Computed values

| Crystal | Space group | Case | Functional | Surface energy γ [J m-2] |
|---|---|---|---|---|
| IrSr2O5 | Pnma, #62 | (001) surface plane, outermost layer SrO, subsurface 2 O | DFT-r2SCAN | 0.67 |